A $\mathrm{Er_{As}}$ center in As$_2$Se$_3$ (space group C2/m, No. 12) (4i site, CN = 6 (Se), mean d = 2.68 Å) was studied in HSE (remark: this charge state isn't settled), where its shortest Er–Se separation, defect charge 0 equals 2.78 Å, its Er off-site displacement, q = 0 equals 0.19 Å, its shortest Er–Se separation, defect charge -2 equals 2.76 Å and its Er off-site displacement, q = -2 equals 0.23 Å.